## orthorhombic Ti₂SnSi₃ (C222₁)
time-dependent r²SCAN results
position of the main maximum of −Im(1/ε) in TD-DFT: 18.1 eV

## GdNbO4 (C2/c)
Boltzmann equation in the hybrid HSE06 results
remark: without scattering by spins
HSE06 Boltzmann-transport lattice thermal conductivity anisotropy (highest/lowest direction) at room temperature: 1.38
κ_L along the lowest-κ direction at room temperature (HSE06, BTE): 3.49 W/(m K)
average lattice thermal conductivity at room temperature (HSE06): 4.24 W/(m K)